DFT results

When the (001) face of vanadium dioxide(R) (5.6 Å thick film) is calculated with DFT-LDA, the magnetic moment is 0.32 μ_B/atom.
We ran r2SCAN meta-GGA on rhombohedral Nb6Fe7 in #166 and found that its magnetic moment is 1.12 μ_B/atom.
We ran DFT (PBEsol) on orthorhombic VFeCo2N in #47 and found that its magnetic moment is 0.63 μ_B/atom.
We ran MS2 on a 2D form of Cr2ICl2Br3 and found that its magnetic moment is 0.75 μ_B/atom.
When triclinic TiV2MoO8 in #2 is calculated with r2SCAN+rVV10, the magnetic moment is 0.33 μ_B/atom.
When a 2D form of TiCrBr2Cl4 is calculated with DFT (PBEsol), the magnetic moment is 0.50 μ_B/atom.
When the (001) surface of FeB-type MnB in Pnma (4.1 Å film) is calculated with DFT (PBE) (remark: doubtful), the magnetic moment is 0.49 μ_B/atom.
When the (001) surface of MnAs in Pnma (11.9 Å film) is calculated with AM05, the magnetic moment is 1.01 μ_B/atom.
When a film, in (001) orientation, of niobium carbide (ca. 9 Å thick, outermost niobium exchanged for chromium) is calculated with DFT-LDA, the magnetic moment is 0.36 μ_B/atom.
We ran DFT (PBE) on tetragonal TiNbO4 (100) in #113 (4.8 Å thick film) and found that its magnetic moment is 0.10 μ_B/atom.
We ran r2SCAN meta-GGA on a sheet of NiGaS2Cl2 and found that its magnetic moment is 0.03 μ_B/atom.
We ran rev-vdW-DF2 on a 2D form of rhombohedral CrPI in #160 (2-layer) and found that its magnetic moment is 0.67 μ_B/atom.
We ran PW91 on L21 MnRh2Ge (110) (6.4 Å thick film) and found that its magnetic moment is 1.07 μ_B/atom.
We ran DFT (PBE) on rhombohedral MgNiO2 (11-20) in #166 (6.0 Å thick film) and found that its magnetic moment is 0.45 μ_B/atom.
When cubic Mg3NiO4 in #221 is calculated with DFT (PBEsol) (remark: not the ground state; doubtful), the magnetic moment is 0.05 μ_B/atom.
When orthorhombic chromium monoboride (001) (15.9 Å thick film) is calculated with DFT (PBEsol), the magnetic moment is 0.11 μ_B/atom.